Simulation summary

According to DFT (r2SCAN), HfCo2P2 (space group I4/mmm) has a DOS at the Fermi level (SOC included) of 0.18 per eV per atom and a spin-orbit-corrected cohesive energy E$_{coh}$ of 5.24 eV per atom.

According to DFT (r2SCAN), LaPd2Au2Zn (space group Cmmm) has a DOS at the Fermi level (SOC included) of 0.42 per eV per atom.

According to DFT (r2SCAN), Mg$_{3}$Rh$_{2}$IrSn$_{3}$ (space group P$\bar{6}$2m) has a DOS at the Fermi level (SOC included) of 0.42 per eV per atom.

According to r²SCAN+rVV10, Sr$_{2}$PdAuSb$_{2}$ (space group P$\bar{6}$m2) has a DOS at the Fermi level (SOC included) of 0.23 per eV per atom.

According to DFT (r2SCAN), Ti2Ir5ZnB2 (space group P4/mbm) has a DOS at the Fermi level (SOC included) of 0.22 per eV per atom and a spin-orbit-corrected cohesive energy E$_{coh}$ of 6.21 eV per atom.

According to r²SCAN+rVV10, LaAuBi (space group C2/m) has a DOS at the Fermi level (SOC included) of 0.36 per eV per atom.

At the DFT (r2SCAN) level, Cs2Ni2PuS4 (space group C2/m) shows a DOS at the Fermi level (SOC included) of 0.49 per eV per atom.

According to DFT (r2SCAN), PtZn$_{2}$Ga (space group C2/m) has a DOS at the Fermi level (SOC included) of 0.23 per eV per atom.